First-principles data

We ran rev-vdW-DF2 on Mo in place of one Ti atom 2.2 Å below the TiN(100) surface and found that its height of Mo above the clean surface's top atoms is -2.13 Å, its displacement of Mo from the lattice site is 0.07 Å, its distance from Mo to the nearest N is 2.15 Å, its Bader charge of Mo is 1.29 e and its largest displacement of a host atom is 0.13 Å.
When Mo in place of one Ni atom 4.0 Å below the Ni/Si-terminated NiSi(111) surface (axes b < a < c) is calculated with rev-vdW-DF2, the height of Mo above the clean surface's top atoms is -3.79 Å, the displacement of Mo from the lattice site is 0.25 Å, the distance from Mo to the nearest Si is 2.37 Å, the distance from Mo to the nearest Ni is 2.71 Å, the Bader charge of Mo is 0.04 e and the largest displacement of a host atom is 0.26 Å.
When the (100) face of palladium with one molybdenum atom incorporated substitutionally in its first atomic layer is calculated with rev-vdW-DF2, the height of Mo above the clean surface's top atoms is -0.25 Å, the displacement of Mo from the lattice site is 0.25 Å, the distance from Mo to the nearest Pd is 2.58 Å, the Bader charge of Mo is 0.99 e and the largest displacement of a host atom is 0.21 Å.
We ran rev-vdW-DF2 on substitutional Mo at the W site 3.1 Å below the Si-terminated (112) surface of tetragonal WSi2 and found that its height of Mo above the clean surface's top atoms is -3.14 Å, its displacement of Mo from the lattice site is 0.01 Å, its distance from Mo to the nearest Si is 2.58 Å, its Bader charge of Mo is 0.14 e and its largest displacement of a host atom is 0.20 Å.
When Mo_Nb in NbSi2(10-12) (Si-terminated, site depth 0.7 Å) is calculated with rev-vdW-DF2, the height of Mo above the clean surface's top atoms is -0.88 Å, the displacement of Mo from the lattice site is 0.13 Å, the distance from Mo to the nearest Si is 2.49 Å, the Bader charge of Mo is 0.17 e and the largest displacement of a host atom is 0.12 Å.
We ran rev-vdW-DF2 on Mo in place of one Rh atom 2.2 Å below the Rh(111) surface and found that its height of Mo above the clean surface's top atoms is -2.08 Å, its displacement of Mo from the lattice site is 0.07 Å, its distance from Mo to the nearest Rh is 2.60 Å, its Bader charge of Mo is 1.04 e and its largest displacement of a host atom is 0.04 Å.
When Mo in place of one Si atom 4.6 Å below the Si-terminated NiSi2(111) surface (Mo relaxes off the site) is calculated with rev-vdW-DF2, the height of Mo above the clean surface's top atoms is -2.24 Å, the displacement of Mo from the lattice site is 2.38 Å, the distance from Mo to the nearest Si is 2.45 Å, the distance from Mo to the nearest Ni is 2.73 Å, the Bader charge of Mo is 0.10 e and the largest displacement of a host atom is 0.30 Å.
We ran rev-vdW-DF2 on Mo in place of one Co atom 0.7 Å below the Si-terminated CoSi2(111) surface and found that its height of Mo above the clean surface's top atoms is -0.38 Å, its displacement of Mo from the lattice site is 0.31 Å, its distance from Mo to the nearest Si is 2.53 Å, its Bader charge of Mo is 0.15 e and its largest displacement of a host atom is 0.50 Å.
When a substitutional Mo atom in the topmost atomic layer of the stepped Ir(211) surface is calculated with rev-vdW-DF2, the height of Mo above the clean surface's top atoms is 0.01 Å, the displacement of Mo from the lattice site is 0.05 Å, the distance from Mo to the nearest Ir is 2.59 Å, the Bader charge of Mo is 0.91 e and the largest displacement of a host atom is 0.05 Å.
When Mo_Si in δ-Ni2Si(100) (Ni termination, depth 3.5 Å) (indexed with b < a < c) is calculated with rev-vdW-DF2 (remark: metastable, as a structure with a displaced host atom lies lower), the height of Mo above the clean surface's top atoms is -3.71 Å, the displacement of Mo from the lattice site is 0.20 Å, the distance from Mo to the nearest Ni is 2.41 Å, the Bader charge of Mo is 0.69 e and the largest displacement of a host atom is 0.30 Å.
When Mo in place of one Si atom in the top plane of the Si-terminated MnP-type RhSi(011) surface (axes b < a < c) is calculated with rev-vdW-DF2 (remark: magnetic, but relaxed without spin), the height of Mo above the clean surface's top atoms is 0.44 Å, the displacement of Mo from the lattice site is 0.47 Å, the distance from Mo to the nearest Rh is 2.49 Å, the distance from Mo to the nearest Si is 2.66 Å, the Bader charge of Mo is 0.65 e and the largest displacement of a host atom is 0.12 Å.
We ran rev-vdW-DF2 on substitutional Mo on one Si site 3.1 Å below the Si-terminated C54-TiSi2(111) surface (indexed with a < b < c) (remark: the clean surface is partly reconstructed) and found that its height of Mo above the clean surface's top atoms is -2.97 Å, its displacement of Mo from the lattice site is 0.25 Å, its distance from Mo to the nearest Ti is 2.59 Å, its distance from Mo to the nearest Si is 2.61 Å, its Bader charge of Mo is -0.14 e and its largest displacement of a host atom is 0.17 Å.
When Mo in place of one Si atom 1.5 Å below the Si-terminated IrSi(011) surface (axes b < a < c) is calculated with rev-vdW-DF2 (remark: a whole plane shifted sideways, so it may depend on the slab's size), the height of Mo above the clean surface's top atoms is -1.58 Å, the displacement of Mo from the lattice site is 0.44 Å, the distance from Mo to the nearest Ir is 2.44 Å, the distance from Mo to the nearest Si is 2.72 Å, the Bader charge of Mo is 1.03 e and the largest displacement of a host atom is 0.49 Å.
We ran rev-vdW-DF2 on Mo in place of one Si atom 0.6 Å below the Si-terminated hexagonal MoSi2(10-11) surface and found that its height of Mo above the clean surface's top atoms is -0.32 Å, its displacement of Mo from the lattice site is 0.26 Å, its distance from Mo to the nearest Si is 2.59 Å, its distance from Mo to the nearest Mo is 2.63 Å, its Bader charge of Mo is 0.28 e and its largest displacement of a host atom is 0.10 Å.
We ran rev-vdW-DF2 on Mo in place of one Sc atom 2.6 Å below the Sc-terminated ScSi(010) surface (axes c < a < b) (remark: run without spin, though it may be magnetic) and found that its height of Mo above the clean surface's top atoms is -2.52 Å, its displacement of Mo from the lattice site is 0.10 Å, its distance from Mo to the nearest Si is 2.67 Å, its distance from Mo to the nearest Sc is 3.07 Å, its Bader charge of Mo is 0.16 e and its largest displacement of a host atom is 0.13 Å.
We ran rev-vdW-DF2 on Mo in place of one Si atom in the top plane of the Ru/Si-terminated CsCl-type RuSi(110) surface and found that its height of Mo above the clean surface's top atoms is 0.05 Å, its displacement of Mo from the lattice site is 0.05 Å, its distance from Mo to the nearest Ru is 2.62 Å, its distance from Mo to the nearest Si is 2.80 Å, its Bader charge of Mo is 0.71 e and its largest displacement of a host atom is 0.17 Å.
When Mo_Co in CoSi(100) (Co/Si-terminated, site depth 4.3 Å) is calculated with rev-vdW-DF2, the height of Mo above the clean surface's top atoms is -4.26 Å, the displacement of Mo from the lattice site is 0.10 Å, the distance from Mo to the nearest Si is 2.37 Å, the distance from Mo to the nearest Co is 2.73 Å, the Bader charge of Mo is -0.02 e and the largest displacement of a host atom is 0.16 Å.
When substitutional Mo on one Si site 4.2 Å below the Si-terminated TaSi2(10-12) surface is calculated with rev-vdW-DF2, the height of Mo above the clean surface's top atoms is -3.94 Å, the displacement of Mo from the lattice site is 0.27 Å, the distance from Mo to the nearest Si is 2.57 Å, the distance from Mo to the nearest Ta is 2.61 Å, the Bader charge of Mo is -0.01 e and the largest displacement of a host atom is 0.24 Å.
When Mo in place of one W atom 4.4 Å below the W(110) surface is calculated with rev-vdW-DF2, the height of Mo above the clean surface's top atoms is -4.42 Å, the displacement of Mo from the lattice site is 0.00 Å, the distance from Mo to the nearest W is 2.74 Å, the Bader charge of Mo is 0.13 e and the largest displacement of a host atom is 0.01 Å.
We ran rev-vdW-DF2 on one Mo atom filling a single Rh vacancy 2.3 Å beneath the Al/Rh-terminated (110) facet of RhAl and found that its height of Mo above the clean surface's top atoms is -2.09 Å, its displacement of Mo from the lattice site is 0.16 Å, its distance from Mo to the nearest Al is 2.62 Å, its distance from Mo to the nearest Rh is 2.89 Å, its Bader charge of Mo is -1.12 e and its largest displacement of a host atom is 0.12 Å.